Calculations on BiHf2SbTi2(100) (I4mm, no. 107) (film thickness 4.0 Å) with r2SCAN yield an electron work function of 3.6 eV.

With r2SCAN, we obtain for BaNi3(11-20) (R-3m, no. 166) (film thickness 10.2 Å) (remark: doubtful: the cells may be in different spin or electronic states, so their differences needn't come from the stated change) an electron work function of 2.9 eV.